| Formula | Space group | Method | Remark | net spin moment [μB/atom] |
|---|---|---|---|---|
| Sr2Ca3CdO6 | #70 | r²SCAN | - | 0.00 |
| HfGe2 | P4/nmm | r²SCAN | - | 0.00 |
| TlInCl2 | P213 | r²SCAN | - | 0.00 |
| Ti6PdAu | F4132 | r²SCAN | the magnetic order is undecided | 0.00 |
| Co3Ni2Ge3B | #193 | r²SCAN | - | 0.00 |
| Ba5Nb5O14 | P2/m | r²SCAN | the magnetic order is undecided | 0.02 |
| Rb5Nb12O32 | P2/m | r²SCAN | - | 0.00 |
| Cs4MgSe3 | #2 | r²SCAN+rVV10 | - | 0.00 |
| Sr2ZnO3 | #71 | GGA-PBEsol | - | 0.00 |
| Pb2Ta2O7 | Cmmm | r²SCAN+rVV10 | - | 0.00 |
| CaLu2O4 | #227 | r²SCAN | - | 0.00 |
| chalcopyrite MnSnAs2 | - | r²SCAN | - | 0.00 |